WC gives PbSnSSe (R3m) a single-crystal elastic constant C44 of 51.84 GPa, a ν (Hill average) of 0.264, an aggregate compressional wave velocity VP of 3.862 km/s, a transverse acoustic velocity vT in polycrystalline form of 2.187 km/s and a θD^el of 242.7 K. GFN1-xTB (tight binding) gives Ge3Si3Sn2 (R3m) a single-crystal elastic constant C44 of 24.33 GPa. PET-OMat-S (machine-learned potential) gives ZrMoTe8 (P422) a single-crystal elastic constant C44 of 11.80 GPa, a ν (Hill average) of 0.209, an aggregate compressional wave velocity VP of 2.806 km/s, a transverse acoustic velocity vT in polycrystalline form of 1.702 km/s and a θD^el of 179.2 K. MACE-MPA-0 (machine-learned potential) gives LiCuIn4 (I422) a single-crystal elastic constant C44 of 7.80 GPa.